Calculated properties

at 0 K, the Pockels tensor run on claudetite II (As₂O₃) (space group P2₁/c) finished: largest clamped electro-optic coefficient = 0.00 pm/V, maximum clamped electro-optic figure of merit n³r/ε (ε along the field) = 0.00 pm/V, largest n³r at constant strain = 0.00 pm/V
at 0 K, r²SCAN run on ordered Cd₀.₅Zn₀.₅Se (space group P4̄m2) finished: largest clamped electro-optic coefficient = 3.85 pm/V, maximum clamped electro-optic figure of merit n³r/ε (ε along the field) = 6.43 pm/V, largest n³r at constant strain = 64.1 pm/V
at 0 K, r²SCAN run on chalcopyrite ZnSiAs₂ finished: largest clamped electro-optic coefficient = 2.96 pm/V, maximum clamped EO figure of merit n³r/ε_r (ε_r in the field direction) = 8.54 pm/V, clamped n³r along the optimal direction = 107.6 pm/V
at 0 K, r²SCAN+rVV10 run on stannite Cu₂CdSiTe₄ (space group I4̄2m) finished: largest clamped electro-optic coefficient = 7.41 pm/V, largest n³r at constant strain = 262.1 pm/V, maximum clamped electro-optic figure of merit n³r/ε (ε along the field) = 20.89 pm/V
at 0 K, r²SCAN+rVV10 run on ZnAlBS₄ (space group I4̄) finished: largest clamped electro-optic coefficient = 1.64 pm/V, largest n³r at constant strain = 19.4 pm/V, maximum clamped electro-optic figure of merit n³r/ε (ε along the field) = 2.47 pm/V
at 0 K, r²SCAN run on GaN finished: largest clamped electro-optic coefficient = 0.56 pm/V, maximum clamped EO figure of merit n³r/ε_r (ε_r in the field direction) = 0.69 pm/V, clamped n³r along the optimal direction = 7.3 pm/V
at 0 K, r²SCAN+rVV10 run on Ge2SeS (space group Pmc21) finished: largest clamped electro-optic coefficient = 7.53 pm/V, largest n³r at constant strain = 304.3 pm/V, maximum clamped electro-optic figure of merit n³r/ε (ε along the field) = 15.77 pm/V
at 0 K, r²SCAN run on MgCdZn2S4 (space group I-4) finished: largest clamped electro-optic coefficient = 2.02 pm/V, maximum clamped EO figure of merit n³r/ε_r (ε_r in the field direction) = 2.76 pm/V, clamped n³r along the optimal direction = 22.4 pm/V
at 0 K, r²SCAN+rVV10 run on Pb₃TiO₅ (space group Pmm2) finished: largest clamped electro-optic coefficient = 5.06 pm/V, largest n³r at constant strain = 75.2 pm/V, maximum clamped electro-optic figure of merit n³r/ε (ε along the field) = 4.34 pm/V
at 0 K, r²SCAN run on AgAsO₂ (space group C2) finished: largest clamped electro-optic coefficient = 1.13 pm/V, maximum clamped electro-optic figure of merit n³r/ε (ε along the field) = 0.87 pm/V, largest n³r at constant strain = 9.5 pm/V
at 0 K, r²SCAN+rVV10 run on TlAsO2 (space group Pca21) finished: largest clamped electro-optic coefficient = 7.60 pm/V, largest n³r at constant strain = 70.8 pm/V, maximum clamped electro-optic figure of merit n³r/ε (ε along the field) = 6.79 pm/V
at 0 K, the Pockels tensor run on orpiment (As₂S₃) finished: largest clamped electro-optic coefficient = 0.00 pm/V, maximum clamped electro-optic figure of merit n³r/ε (ε along the field) = 0.00 pm/V, largest n³r at constant strain = 0.00 pm/V
at 0 K, r²SCAN+rVV10 run on Mg₂CdTe₃ (space group Cc) finished: largest clamped electro-optic coefficient = 3.65 pm/V, largest n³r at constant strain = 49.1 pm/V, maximum clamped electro-optic figure of merit n³r/ε (ε along the field) = 6.03 pm/V